Calculated properties

| crystal | system | method | remark | result |
|---|---|---|---|---|
| a-HfO2 with a surface OH coverage of 6.7 per nm² | reaction O-H* + SiMe2(nOct)(NMe2) → O-SiMe2(nOct)* + HNMe2 (SiMe2(nOct)(NMe2) = (dimethylamino)dimethyl(octyl)silane), A = 2.39 nm² per cell | rev-vdW-DF2//r2SCAN+rVV10 | not checked against measurements; one patch of a glass that a learned potential made | final-state energy with products adsorbed, relative to reactants at infinite separation -1.59 eV; reaction energy from the separated reactants to the separated products -1.02 eV; energy required to desorb the gaseous product 0.56 eV |
| clean TiN(100) | reaction C8H11O2Si* + H2 → C8H12O2Si + H* at a full inhibitor layer of trimethoxy(phenyl)silane (bound by SiPh(OMe)3 → SiC8H11O2* + CH3O*; 1.1 per nm²), A = 1.78 nm² per cell | r2SCAN+rVV10 | this method missed its lab check on layers' densities and losses; other bonds change too | reaction energy from the separated reactants to the separated products 2.52 eV |
| a-SiO2 with a surface OH coverage of 4.1 per nm² | reaction O-H* + Ta(NtBu)(NMe2)3 → O-Ta(NHtBu)(NMe2)3* (Ta(NtBu)(NMe2)3 = (tert-butylimido)tris(dimethylamido)tantalum) at a full inhibitor layer of (dimethylamino)trimethylsilane (bound by SiMe3(NMe2) + H* → SiC3H9* + C2H7N; 2.8 per nm²), less one molecule per cell,, A = 1.45 nm² per cell | optB88-vdW//r2SCAN+rVV10 | not checked against measurements; one patch of a glass that a learned potential made; the slab has a lower form | final-state energy with products adsorbed, relative to reactants at infinite separation -1.53 eV |
| clean (0001) facet of Ru | reaction AlH3(NMe3) → AlH2(NMe3)* + H* (AlH3(NMe3) = trihydrido(trimethylamine)aluminium) at a full inhibitor layer of butanethiol (bound by BuSH → C4H9S* + ½ H2; 5.7 per nm²), A = 1.57 nm² per cell | r2SCAN+rVV10 | not checked against measurements; other bonds change too; the inhibitors move aside, over an unknown barrier | final-state energy with products adsorbed, relative to reactants at infinite separation -0.53 eV |
| clean (110) facet of W | reaction Ru(EtCp)2 → C14H17Ru* + H* (by C-H scission; Ru(EtCp)2 = bis(ethylcyclopentadienyl)ruthenium) at a full inhibitor layer of aniline (bound by aniline → C6H6N* + ½ H2; 2.7 per nm²), less one molecule per cell,, A = 1.48 nm² per cell | rev-vdW-DF2//r2SCAN+rVV10 | not checked against measurements; a spectator ligand has slipped on or left its metal | final-state energy with products adsorbed, relative to reactants at infinite separation -0.99 eV |
| clean (111) facet of Cu | reaction Ru(EtCp)2 → C14H17Ru* + H* (by C-H scission; Ru(EtCp)2 = bis(ethylcyclopentadienyl)ruthenium) at a full inhibitor layer of 1,2,4-triazole (bound by triazole → C2H2N3* + ½ H2; 5.4 per nm²), less one molecule per cell,, A = 1.48 nm² per cell | r2SCAN+rVV10 | not checked against measurements; the inhibitors move aside, over an unknown barrier | final-state energy with products adsorbed, relative to reactants at infinite separation 0.88 eV |